DFT results

1. O6 Sn1 Sr2 Zr1 (P4/mcc): DFT (PBE) density 5.732 g/cm³, mean distance to the nearest neighbour 2.194 Å, lattice constant a 5.769 Å, lattice constant c 8.375 Å
2. S5 Se1 Sn3 (P3m1): LDA (VWN) electron effective mass 0.34 m_e
3. PbZrO3 (Amm2), -0.75% uniaxial strain along [010]: DFT (PBEsol) (remark: without LO-TO splitting) highest zone-center phonon 565 cm-1
4. PdCoOSe (R3m): PBEsol+U density of states within about 0.2 eV of the Fermi level 0.438 states/eV per atom, mean Fermi velocity 3.269 10⁵ m/s